First-principles data

compound, symmetry, case, theory, remark, result
Zn2GaAl2InO8, C2/m, -, MS2, doubtful: it includes the strain energy of another functional's geometry, ΔH_mix relative to Zn₂GaAl₃O₈ (R3̄m) and Zn₂GaIn₃O₈ (R3̄m) 30.55 meV atom⁻¹
Cd2AsCl, R3m, "(11-20) surface, 8.8 Å film", PET-MAD-S 1.6 (machine-learned potential), -, γ_surf 0.21 J m-2
GeSe₂Sn, Pmc2₁, "freestanding sheet, 1 layer", GLLB-SC, -, theoretical minimum direct energy gap 1.969 eV
AlGaInN₃, Cm, "substitutional Cd impurity at the In site (CdIn) (site 2 of 2), 1 in 6", GGA-PBE, -, unit cell dimension a 12.28 angstrom; cell length b 3.276 angstrom; c-axis length 7.880 angstrom; ⟨d⟩ from the doped site to its 4 NNs 2.208 angstrom; relative change in volume per atom 0.115 %
Mo₂SSe₂Te, P2₁/m, "freestanding sheet, 1 layer", PBE+D3(BJ), -, conduction-band effective mass 0.63 m₀
WMoTe4, P-6m2, "Fe substituting for W, 1 in 4", rev-vdW-DF2, -, energy of substitution 0.91 eV
manganese aluminum boride MAB phase, -, "substitutional Co impurity at the Mn site (CoMn), 1 in 10", r²SCAN, doubtful, electronic DOS in a window of about ±0.4 eV centered on the Fermi energy 0.366 states/eV per atom; spin polarization near E_F 24.21 %; net spin magnetic moment per cell 4.596 μB; max. atomic spin moment m_s 1.355 μB
lead(II) bromide, R3̄m, "freestanding sheet, 3 layers", DFT-LDA, -, E_vac − E_CBM 4.72 eV
Fe₂LaP₂, -, "(101)-oriented film, about 7 Å thick (on the ordered crystal's own axes), with N for the outermost P", GGA-PBEsol, -, workfunction 3.51 eV
Fe₈TiW₃, P3m1, -, EAM (force field), -, C44 84.79 GPa; Γ-point frequency of the computational cell's topmost phonon branch 440.3 1/cm
Ge₂O₁₂SiSn₃, P2, -, MACE-MPA-0 (machine-learned potential), -, polycrystalline shear modulus in the Voigt-Reuss-Hill approximation 16.10 GPa; aggregate Young's modulus Y (VRH) 39.03 GPa; Γ-point frequency of the computational cell's topmost phonon branch 891.5 1/cm; ΔH_mix relative to SnSiO₄ (P2) and SnGeO₄ (P2) 4.223 meV atom⁻¹; Poisson's ratio (Voigt–Reuss–Hill average) 0.212; longitudinal sound speed in the polycrystalline material 3.296 km/s
ClCsITl, P4mm, "(110)-oriented surface, 7.0 Å film", HSE06@PBE, -, ionization potential 5.53 eV